Computed values

* ZrY2N3 [I4/mmm], La on the Y site (La_Y), 1 out of 10: r2SCAN electronic DOS in a window of about ±0.4 eV centered on the Fermi energy 0.191 states/eV per atom
* NiSiP2 [P-4m2], neutral Si vacancy (V_Si), 32-atom host supercell: r2SCAN electronic DOS in a window of about ±0.4 eV centered on the Fermi energy 0.418 states/eV per atom
* AlTi2C [R3m], neutral Al vacancy (V_Al), 64-atom host supercell: HSE06 electronic DOS in a window of about ±0.4 eV centered on the Fermi energy 0.320 states/eV per atom
* W3TaS2Se6 [P3m1], N on the S site (N_S) (site 2 of 2), 1 out of 6: GFN1-xTB (tight binding) electronic DOS in a window of about ±0.4 eV centered on the Fermi energy 0.468 states/eV per atom
* HfNb2Mo3 [P4/mmm], Sc substituting for Nb, 1 in 8: r2SCAN electronic DOS in a window of about ±0.4 eV centered on the Fermi energy 1.097 states/eV per atom
* Ni3Pd4Co7 [P3m1]: LDA electronic DOS in a window of about ±0.4 eV centered on the Fermi energy 1.261 states/eV per atom, spin polarization around the Fermi energy -47.98 %, largest single-site spin moment (m_max) 1.730 μ_B
* SnTiScN [P-3m1]: r2SCAN+SOC electronic DOS in a window of about ±0.4 eV centered on the Fermi energy 0.478 states/eV per atom
* MnCoGe [P63/mmc], V substituting for Mn, 8.33% V: r2SCAN (remark: doubtful) electronic DOS in a window of about ±0.4 eV centered on the Fermi energy 0.581 states/eV per atom, spin polarization around the Fermi energy -12.09 %, total spin moment ms of the cell 43.71 μ_B, largest single-site spin moment (m_max) 3.469 μ_B
* TiWNb2O8 [Cmmm]: r2SCAN electronic DOS in a window of about ±0.4 eV centered on the Fermi energy 0.364 states/eV per atom
* Ta2Zr3C5 [C2/m], Hf on the Ta site (Hf_Ta), 1 out of 6: optB88-vdW electronic DOS in a window of about ±0.4 eV centered on the Fermi energy 0.248 states/eV per atom
* Cu5PtCo2 [Cmmm], neutral Pt-on-Co antisite (Pt_Co) (next to 2 Co, 8 Cu and 2 Pt), 32-atom host supercell: r2SCAN electronic DOS in a window of about ±0.4 eV centered on the Fermi energy 0.508 states/eV per atom, spin polarization around the Fermi energy -39.74 %, total spin moment ms of the cell 13.93 μ_B, largest single-site spin moment (m_max) 2.008 μ_B
* Pd8Te7Cl [Pmm2], intermediate defect pair: HSE06 electronic DOS in a window of about ±0.4 eV centered on the Fermi energy 0.443 states/eV per atom
* BiY2O2 [I4/mmm], Hf on the Bi site (Hf_Bi), 1 out of 5: PBEsol electronic DOS in a window of about ±0.4 eV centered on the Fermi energy 0.267 states/eV per atom
* Sn4Sr3Sb [I4/mcm], neutral Sr vacancy (V_Sr) (11-fold site), 32-atom host supercell: optB88-vdW electronic DOS in a window of about ±0.4 eV centered on the Fermi energy 0.413 states/eV per atom
* AsP [R-3m]: r2SCAN+D3(BJ) electronic DOS in a window of about ±0.4 eV centered on the Fermi energy 0.158 states/eV per atom
* GaIn3Hf12 [P4/mmm], Nb on the Hf site (Nb_Hf) (site 1 of 5), 1 out of 24: MS-PBEl electronic DOS in a window of about ±0.4 eV centered on the Fermi energy 0.818 states/eV per atom
* RhLaSb2 [C2/m], Pd on the Rh site (Pd_Rh), 1 out of 8: r2SCAN (remark: doubtful: the cells may differ in a second way, such as a distortion that only some of them made, so their differences needn't come from the stated change) electronic DOS in a window of about ±0.4 eV centered on the Fermi energy 0.589 states/eV per atom
* La4SbP2Se [P2/m], neutral O interstitial, 32-atom cell: HSE06 electronic DOS in a window of about ±0.4 eV centered on the Fermi energy 0.173 states/eV per atom
* Al6Ni2Co3Rh [Fmmm], Ag on the Ni site (Ag_Ni), 1 out of 4: v2-sregTM electronic DOS in a window of about ±0.4 eV centered on the Fermi energy 0.370 states/eV per atom, spin polarization around the Fermi energy 7.59 %, total spin moment ms of the cell 5.76 μ_B, largest single-site spin moment (m_max) 1.013 μ_B
* Ag2NiCo5 [Cm], neutral Co vacancy (V_Co) (site 2 of 5), 24-atom host supercell: HSE06 electronic DOS in a window of about ±0.4 eV centered on the Fermi energy 0.278 states/eV per atom, spin polarization around the Fermi energy -23.87 %, total spin moment ms of the cell 30.62 μ_B, largest single-site spin moment (m_max) 2.215 μ_B
* Al4PtNiCo10 [Imm2]: r2SCAN electronic DOS in a window of about ±0.4 eV centered on the Fermi energy 0.859 states/eV per atom, spin polarization around the Fermi energy -64.04 %, largest single-site spin moment (m_max) 1.739 μ_B
* Ir2RuNb [P4/mmm], neutral Nb-on-Ru antisite (Nb_Ru), 32-atom host supercell: SOGGA electronic DOS in a window of about ±0.4 eV centered on the Fermi energy 0.708 states/eV per atom
* VRb2Cl5Br [I4mm], neutral interstitial vanadium, 36-atom host supercell: r2SCAN+D3(BJ) (remark: doubtful: the run may have ended in a false, metastable or unconverged electronic or spin state) electronic DOS in a window of about ±0.4 eV centered on the Fermi energy 0.363 states/eV per atom, largest single-site spin moment (m_max) 2.152 μ_B
* Pt3B [P6322], C substituting for B, 1 in 6: r2SCAN electronic DOS in a window of about ±0.4 eV centered on the Fermi energy 0.402 states/eV per atom